r2SCAN gives NaLaRuH6 (F-43m, #216) a V/N of 10.8 Å3/atom.

r2SCAN gives CuNbS2 (P6_3mc, #186) a V/N of 16.4 Å3/atom.

r2SCAN gives Ag2AlBS4 (Pc, #7) a V/N of 18.7 Å3/atom.

r2SCAN gives LaRhGe (P2_13, #198) a V/N of 22.7 Å3/atom.